Computed values

At the transition-state theory on r2SCAN+rVV10 (no better than guessing on published processes) level, the initial uptake of (cyclopentadienyl)tris(dimethylamido)hafnium after the inhibitor bis(dimethylamino)dimethylsilane (100 Pa; a full layer wherever it stays) on bare Cu(111) versus amorphous HfO2 with 6.7 OH per nm² (precursor at 10 Pa) (remark: this method missed its lab check on sticking probabilities; first steps on ideal surfaces, not a film's selectivity; one patch of a glass that a learned potential made; the limits are for a further step that takes 1 s or no time; this approach missed its lab check on selectivity; uptake on Cu(111) may be too high; uptake on HfO2 is rough) shows a lower estimate of log10 of the relative uptake rate, Cu(111) vs. HfO2, at T = 150 °C of 24.5, a lower estimate of log10 of the relative uptake rate, Cu(111) vs. HfO2, at T = 250 °C of 21.8, a lower estimate of log10 of the relative uptake rate, Cu(111) vs. HfO2, at T = 350 °C of 19.4, an upper bound on log10 of the uptake-rate ratio, Cu(111) to HfO2, at 150 °C of 27.0, an upper bound on log10 of the uptake-rate ratio, Cu(111) to HfO2, at 250 °C of 23.8 and an upper bound on log10 of the uptake-rate ratio, Cu(111) to HfO2, at 350 °C of 21.1.